Computed values

PBEsol+D3(BJ) run on AuCuSeS3 [P21/m], gallium replacing selenium, x_Ga = 25% finished: computed maximum gap around the Fermi energy = 0.349 eV, computed energy of the lowest unoccupied state relative to the highest occupied state = 0.000 eV
rVV10 run on ZrTeSe4 [C2/m], neutral Te vacancy, 36-atom cell (remark: doubtful: the cell, or its vacuum, may be too small for this result) finished: computed maximum gap around the Fermi energy = 0.587 eV, computed energy of the lowest unoccupied state relative to the highest occupied state = 0.587 eV
HSE06 run on K2S2O5 [P21/m], neutral vacancy on the oxygen sublattice (site 1 of 3), 36-site supercell finished: computed maximum gap around the Fermi energy = 3.660 eV, computed energy of the lowest unoccupied state relative to the highest occupied state = 3.660 eV
DD-PBE0 run on In3AlAs3Sb [Pmm2] finished: computed maximum gap around the Fermi energy = 0.387 eV, computed energy of the lowest unoccupied state relative to the highest occupied state = 0.387 eV